Computed values

β-Ga₂O₃, S_O–Be_Ga pair, charge +3, at a 6-fold site of Ga and a 4-fold site of O, C1 but nearly Cs symmetry
functional: HSE06 at r2SCAN's lattice
remark: the structure may be metastable in r2SCAN
mean distance from S to 2 O neighbours (for the defect's S): 1.566 Å
bond length Be-O (the shortest at the defect): 1.584 Å

monoclinic HfO2 [P21/c], In on Hf's site next to S on O's site, charge +3, at a 4-fold site of O, C1 symmetry
functional: r2SCAN meta-GGA
mean distance from S to 2 O neighbours (for the defect's S): 1.608 Å
net spin moment: 0 μB